Computed values

Compound  Case  Method  Remark  Result
bare TiN(100) slab  tetrakis(dimethylamido)molybdenum adsorbed on a full inhibitor layer of acetic acid (bound by AcOH → C2H3O2* + ½ H2; 5.6 per nm²), A = 1.78 nm² per cell  transition-state theory on optB88-vdW//r²SCAN+rVV10  not checked against measurements; its electronic state is in doubt; with estimated vibrations  log10 of the rate constant for non-dissociative desorption in s⁻¹ at 150 °C 11.3; log10 of the rate constant for non-dissociative desorption in s⁻¹ at 250 °C 12.7
a-Al$_2$O$_3$ slab with 7.2 surface OH per nm²  bis(tert-butylimido)bis(dimethylamido)molybdenum adsorbed on a full inhibitor layer of aniline (bound by aniline + OH* → C6H6N* + H2O; 4.5 per nm²), A = 1.11 nm² per cell  transition-state theory on ωB97M-V//r²SCAN+rVV10  not checked against measurements; crowded by its periodic images; one patch of a glass that a learned potential made; the slab has a lower form; with estimated vibrations  log10 of the rate constant for non-dissociative desorption in s⁻¹ at 150 °C 9.8; log10 of the rate constant for non-dissociative desorption in s⁻¹ at 250 °C 11.7; log10 of the rate constant for non-dissociative desorption in s⁻¹ at 350 °C 13.0
amorphous MoO3 with 4.1 OH per nm² (a model of molybdenum's native oxide)  RuO4 adsorbed, 1.46 nm² cell  transition-state theory on rev-vdW-DF2//r²SCAN+rVV10  not checked against measurements; one patch of a glass that a learned potential made  log10 of the rate constant for non-dissociative desorption in s⁻¹ at 150 °C 12.7
bare tungsten(110)  HfCl4 adsorbed on a full inhibitor layer of butylamine (bound by BuNH2 → C4H10N* + ½ H2; 6.1 per nm²), less one molecule per cell,, A = 1.48 nm² per cell  transition-state theory on optB88-vdW//r²SCAN+rVV10  not checked against measurements; with estimated vibrations  log10 of the rate constant for non-dissociative desorption in s⁻¹ at 150 °C 11.2; log10 of the rate constant for non-dissociative desorption in s⁻¹ at 250 °C 12.2; log10 of the rate constant for non-dissociative desorption in s⁻¹ at 350 °C 12.9
bare ruthenium(0001)  tricarbonyl(trimethylenemethane)ruthenium adsorbed on a full inhibitor layer of 3-hexyne (bound by hexyne → C6H9* + ½ H2; 3.2 per nm²), less one molecule per cell,, A = 1.57 nm² per cell  transition-state theory on r²SCAN+rVV10  not checked against measurements; with estimated vibrations  log10 of the rate constant for non-dissociative desorption in s⁻¹ at 150 °C 12.4
H-terminated Si$_{0.5}$Ge$_{0.5}$(100)-(2×1) (one H per dimer atom)  SiHCl3 adsorbed, A = 1.22 nm² per cell  transition-state theory on optB88-vdW//r²SCAN+rVV10  not checked against measurements; one random arrangement of the alloy  log10 of the rate constant for non-dissociative desorption in s⁻¹ at 150 °C 12.1; log10 of the rate constant for non-dissociative desorption in s⁻¹ at 250 °C 12.8
bare copper(111)  tetrakis(ethylmethylamido)hafnium adsorbed on a full inhibitor layer of pyridine (bound by pyridine → C5H4N* + ½ H2; 4.7 per nm²), A = 1.48 nm² per cell  transition-state theory on optB88-vdW//r²SCAN+rVV10  not checked against measurements; with estimated vibrations  log10 of the rate constant for non-dissociative desorption in s⁻¹ at 150 °C 10.5; log10 of the rate constant for non-dissociative desorption in s⁻¹ at 250 °C 12.4
(101) face of α-cristobalite (SiO$_2$) bearing 4.9 silicon–hydrogen bonds per square nanometer  (dimethylamino)trimethylsilane adsorbed, A = 1.63 nm² per cell  transition-state theory on optB88-vdW//r²SCAN+rVV10  not checked against measurements  log10 of the rate constant for non-dissociative desorption in s⁻¹ at 150 °C 11.3; log10 of the rate constant for non-dissociative desorption in s⁻¹ at 250 °C 12.4